formula; space group; theory; Sr quadrupolar coupling constant C_Q (absolute value) [MHz]; maximum strontium nuclear quadrupole resonance (NQR) frequency [MHz]; Bi-site V_zz [×10²¹ V/m²]; Bi-site field-gradient asymmetry parameter; Bi quadrupolar coupling constant C_Q (absolute value) [MHz]; maximum bismuth nuclear quadrupole resonance (NQR) frequency [MHz]
hexagonal sodium strontium bismuth antimonide (Na3Sr3Bi2Sb); P-62m; r²SCAN+rVV10; 29.3; 4.88; -3.65; 0.00; 37.3; 6.21